Within r2SCAN+rVV10, H<sub>4</sub>Na<sub>4</sub>O<sub>3</sub> in P1, triclinic is found to have a calculated E<sub>g</sub> (direct) of 5.14 eV.